First-principles data

1. bare Cu(100), surface Cu atom (bonded to H and 8 Cu; level with the adsorbate-free surface's top heavy atom; one of 4 alike) beside the adsorbed product of the step H2O → OH* + H* (H2O dissociates at a bond to H), coverage 0.99 per nm²: RPBE ΔSCF on r2SCAN+rVV10 geometries (remark: the product may have lower forms) EB(Cu 2p3/2) (EF = 0, calibrated to one experimental line) 932.63 eV, Cu 2p3/2 relative binding energy (substrate line set to zero) -0.18 eV